First-principles data

With HSE06, we obtain for substitutional Te on the I site (site 2 of 2) in a sheet of Bi$_{2}$I$_{2}$SSe (1 in 12) a calculated widest DOS gap near the Fermi level E$_{F}$ of 1.563 eV, a calculated electronic gap between occupied and empty levels of 0.668 eV, a total magnetic moment per cell of 1 μ_B and a max. atomic spin moment m$_{s}$ of 0.438 μ_B.